HSE06-D3(BJ)//r2SCAN+rVV10 with a CCSD(T) cluster correction gives the reaction H2O(g) → OH* + H* (dissociative adsorption) at two bonded surface atoms (bare Si and bare Si) on otherwise hydrogen-covered silicon (110) surface (slab model with a 1.25 nm² lateral cell) (remark: not checked against measurements) a reactant adsorption energy (negative if bound) of -0.85 eV and a reaction energy with the separated reactants as the zero of energy, to the product of -2.82 eV.
rev-vdW-DF2//r2SCAN+rVV10 predicts that the reaction (O)2Hf(NEtMe)2* + H2O → (O)2Hf(NEtMe)(OH)* + HNEtMe (co-reactant's ligand exchange; following O-H* + Hf(NEtMe)4 → O-Hf(NEtMe)3* + HNEtMe and then O-H* + O-Hf(NEtMe)3* → (O)2Hf(NEtMe)2* + HNEtMe; the grafted Hf is bonded to two O of the surface) on OH-terminated amorphous SiO2 (4.1 OH/nm²) (slab model with a 1.45 nm² lateral cell) (remark: not checked against measurements; one patch of a glass that a learned potential made; the reference surface relaxed to a lower form) has a reactant adsorption energy (negative if bound) of -0.74 eV, an E(separated products) − E(separated reactants) of -0.24 eV, a reaction energy at the most stable site found, from separated reactants to separated products of -0.42 eV, a reaction energy from separated reactants to adsorbed products, before desorption of -1.26 eV and a desorption energy of the volatile product of 1.01 eV.